BrHSTl2 (P21/m, #11) by LDA → calculated band gap 1.5 eV
Pd5Ta (Cmmm, #65), +2.4% biaxial strain in the (010) plane by HSE12s+SOC → calculated band gap 0.0 eV
BeHgGeTe4 (I-4) by TASK → calculated band gap 0.8 eV
PtLiAgSb (F-43m), on the lattice of PtPdAgSb by AM05 → calculated band gap 0.0 eV